First-principles data

Mn3SnO8 in P63mc was studied in r2SCAN, where its magnetic moment equals 0.8 μB/atom.
Within rSCAN, WVSb2 in P-6m2 is found to have a magnetic moment of 0.3 μB/atom.
TiAu2 in I4/mmm was studied in revPBE, where its magnetic moment equals 0.1 μB/atom.
Li8MnO6 in R-3 (at 2.5 GPa) was studied in LDA, where its magnetic moment equals 0.2 μB/atom.
Within PBE+U, Ni2Ge2O7 in C2/m is found to have a magnetic moment of 0.2 μB/atom.
Within r2SCAN, Li5MnF8 in Cmmm is found to have a magnetic moment of 0.3 μB/atom.
Mn2CdZnO4 in P4/mmm (on the lattice of Mg2CdZnO4) was studied in PBE, where its magnetic moment equals 1.2 μB/atom.
Within r2SCAN, HfVSn2S8 in C2/m (on the lattice of TiVSn2S8) is found to have a magnetic moment of 0.1 μB/atom.
A 2D sheet of vanadium disulfide (+1.5% uniaxial strain along the shortest lattice vector, other dimensions fixed) was studied in PBE, where its magnetic moment equals 0.3 μB/atom.
Within PBEsol, triiron silicide in Pm-3m is found to have a magnetic moment of 1.5 μB/atom. Experiment gives Fe3Si (D0_3, Fm-3m) a saturation moment per atom of 1.27 μB (6.5 K, bulk, prepared at 800 C).
RuFe2Ni in P4/mmm (lattice fixed to that of RuFe2Pt) was studied in PBEsol, where its magnetic moment equals 1.7 μB/atom.
MnCoPd in I4mm was studied in LDA, where its magnetic moment equals 0.0 μB/atom.